First-principles data

formula & system & theory & result \\
\hline
gaseous NbCl5(NH2Me) & - & PBE0-D3(BJ) & shortest Nb-Cl distance (centre to ligand) 2.266 Å; longest Nb-Cl distance (centre to ligand) 2.338 Å; Nb-N distance (centre to ligand) 2.347 Å; intrinsic atomic orbital charge on the central Nb 1.31 e; Bader charge on the central Nb 2.50 e \\
gaseous NbCl4(SMe)⁻ & doublet, anion of: tetrachloro(methanethiolato)niobium & ωB97X-D3(BJ) & shortest Nb-Cl distance (center to ligand) 2.333 Å; longest Nb-Cl distance (center to ligand) 2.415 Å; Nb-S distance 2.322 Å; smallest Cl-Nb-Cl angle 90 degrees; largest Cl-Nb-Cl angle 180 degrees; smallest Cl-Nb-S angle 86 degrees \\
gaseous NbCl4(OH) & - & PBE0-D3(BJ) & shortest Nb-Cl distance (centre to ligand) 2.272 Å; longest Nb-Cl distance (centre to ligand) 2.342 Å; Nb-O distance (centre to ligand) 1.861 Å; intrinsic atomic orbital charge on the central Nb 1.44 e; Bader charge on the central Nb 2.56 e \\
gaseous NbCl5(PH3) & name: pentachloro(phosphine)niobium & ωB97X-D3(BJ) & shortest Nb-Cl distance (center to ligand) 2.260 Å; longest Nb-Cl distance (center to ligand) 2.329 Å; Nb-P distance 2.650 Å; smallest Cl-Nb-Cl angle 88 degrees; largest Cl-Nb-Cl angle 161 degrees; smallest Cl-Nb-P angle 77 degrees \\
gaseous NbCl5(PMe3) & - & PBE0-D3(BJ) & shortest Nb-Cl distance (centre to ligand) 2.288 Å; longest Nb-Cl distance (centre to ligand) 2.342 Å; Nb-P distance (centre to ligand) 2.696 Å; intrinsic atomic orbital charge on the central Nb 1.22 e; Bader charge on the central Nb 2.42 e \\